Se substituting for S (site 2 of 2) in Al2S2ClBr in Cm (1 in 12) was studied in r²SCAN+rVV10, where its substitution energy equals 0.53 eV.
Within MS1, a Cd dopant on a Cu site in CuNO3 in R-3c (substitution level 1/8) is found to have a reflectance at 589 nm of 47.43 %, a refractive index at 589 nm of 1.135, an extinction coefficient at 589 nm of 2.019, a refractive index at 193 nm of 1.439 and an extinction coefficient at 193 nm of 0.703.